compound; space group; system; functional; formation energy [eV]
InGeO3; P-31m; neutral O vacancy, O-rich; r2SCAN; 4.1